We ran PBEsol on Al3AsSb2 (Cm) and found that its average volume per atom is 27.1 Å^3/atom. We ran LDA on 1T-SnSe2 (P-3m1) (remark: without LO-TO splitting) and found that its highest Γ-point phonon frequency is 245 cm⁻¹. When rhombohedral K4CdP2 (R-3m, rhombohedral) (-1.6% uniaxial deformation along [11-20]) is calculated with r2SCAN (remark: doubtful), the static k value is 7.7. We ran r2SCAN on a sheet of SnMgO2 (+3% uniaxial strain along a shortest lattice vector) (remark: doubtful) and found that its conduction band minimum below the vacuum level is 0.92 eV. We ran PBEsol on tetragonal Pd2GeSi (P4/mmm, tetragonal) (pressurized to 8 GPa) (remark: doubtful) and found that its average band velocity magnitude at E_F is 7.304 10⁵ m/s. When tetragonal K2SnWO6 (P4/mmm, tetragonal) is calculated with PET-OMat-S (machine-learned potential) (remark: without LO-TO splitting), the highest Γ-point phonon frequency is 782 cm⁻¹. When monoclinic Ga3InO6 (Cm, monoclinic) (pressurized to 5 GPa) is calculated with PBE, the maximum first-shell bond length around indium is 2.195 Å and the relative volume change is -3.295 %. We ran r2SCAN on ZrNbN2 (P-3m1) and found that its average DOS within approximately ±0.4 eV of the Fermi level is 0.393 states/eV per atom. We ran PBEsol on SnPb6Ge7 (C2) and found that its formation energy per atom is 0.25 eV/atom. We ran PBEsol on Mn2GaAl2Ge (P4mm) (+1.6% biaxial strain in the (001) plane) and found that its net magnetic moment μ is 0.65 μB per atom. We ran PBE on α-titanium (P63/mmc, hexagonal) (-1.6% isotropic strain within the (0001) plane) and found that its out-of-plane strain normal to (0001) is 1.260 %. When LaAgTi2O6 (P4/mmm) is calculated with r²SCAN+D3(BJ), the formation energy per atom is -3.04 eV/atom. We ran mBJ on Zn3Si2GeN6 (P31m) (-0.8% uniaxial strain along [11-20]) and found that its theoretical band gap E_g is 0.59 eV. When GeSi3O8 (C2) is calculated with MACE-MPA-0 (machine-learned potential), the average volume per atom is 15.7 Å^3/atom. When cubic Sr2PbHfO6 (Fm-3m, cubic) is calculated with SevenNet-l3i5 (machine-learned potential) (remark: without LO-TO splitting), the highest Γ-point phonon frequency is 792 cm⁻¹. When Nb2Se5 (I4/mmm) (at 7.5 GPa) is calculated with PBE, the average DOS within approximately ±0.2 eV of the Fermi level is 0.691 states/eV per atom. We ran SevenNet-0 (machine-learned potential) on trigonal Au5AgSn6 (P-3m1, trigonal) and found that its stiffness matrix element C44 is 12.08 GPa. We ran GW (G0W0 from PBE) on hexagonal GeSi3 (P-6m2, hexagonal) and found that its theoretical smallest direct gap is 1.301 eV. We ran MACE-MPA-0+D3(BJ) (machine-learned potential) on rhombohedral In2GaAlO6 (R3, rhombohedral) (pressurized to 5 GPa) and found that its average volume per atom is 10.5 Å^3/atom. We ran optB86b-vdW on a 2D slab of InGaSe2 (ε_biax = -0.75% in plane) (remark: doubtful) and found that its conduction band minimum below the vacuum level is 4.33 eV. We ran rSCAN on trigonal InAl3P4 (P3m1, trigonal) and found that its hole effective mass (harmonic mean over directions) is 0.385 m_e. We ran PBE+D3(BJ) on TaW3S7Se (P3m1) (-1.5% biaxial strain in the (0001) plane) and found that its average volume per atom is 17.6 Å^3/atom. We ran PBE+D3(BJ) on trigonal H2Sb2HfO6 (P-3m1, trigonal) and found that its mass per unit volume is 5.103 g cm⁻³, its nearest-neighbor distance averaged over all atoms is 1.820 Å, its unit-cell edge length a is 5.980 Å and its lattice constant c is 5.464 Å. We ran PBEsol on trigonal TiWC (P3m1, trigonal) and found that its average DOS within approximately ±0.2 eV of the Fermi level is 0.344 states/eV per atom, its average band velocity magnitude at E_F is 2.223 10⁵ m/s, its G_Hill is 125.1 GPa, its aggregate Young's modulus Y (VRH) is 322.9 GPa, its stiffness matrix element C11 is 475.1 GPa and its stiffness matrix element C12 is 171.3 GPa. When tetragonal Hf2ZrSnS8 (I-42m, tetragonal) is calculated with r2SCAN, the mass per unit volume is 5.467 g cm⁻³, the nearest-neighbor distance averaged over all atoms is 2.484 Å, the unit-cell edge length a is 6.189 Å, the lattice constant c is 13.06 Å and the average nearest-neighbor distance at the 2-coordinate S site is 2.527 Å. When trigonal Pb2SnSe3 (P-3m1, trigonal) is calculated with PBEsol, the G_Hill is 31.28 GPa, the aggregate Young's modulus Y (VRH) is 78.64 GPa, the stiffness matrix element C11 is 93.51 GPa, the stiffness matrix element C12 is 26.64 GPa, the stiffness matrix element C13 is 41.65 GPa and the stiffness matrix element C33 is 78.93 GPa. When Li2BiNbO6 (R3) (+1.5% uniaxial strain along [0001]) is calculated with LDA (remark: doubtful), the hole effective mass (harmonic mean over directions) is 2.212 m_e. We ran r2SCAN on hexagonal SrCuSb (P63/mmc, hexagonal) (-2% uniaxial deformation along [0001]) and found that its theoretical smallest direct gap is 0.897 eV. We ran PBE on tetragonal CsZr2P2 (I4/mmm, tetragonal) and found that its average DOS within approximately ±0.2 eV of the Fermi level is 0.512 states/eV per atom. When rhombohedral Pb2SSe (R-3m, rhombohedral) is calculated with PET-MAD-S 1.6 (machine-learned potential), the average volume per atom is 28.1 Å^3/atom. When trigonal HfZrTiN3 (P3m1, trigonal) is calculated with PBE, the average DOS within approximately ±0.2 eV of the Fermi level is 0.341 states/eV per atom. We ran LDA on α-PbO2-type titanium(IV) oxide and found that its static k value is 56.5. Experimentally, TiO2 (rutile, P42/mnm) has a static permittivity of 173 (single crystal, along the principal crystal axis).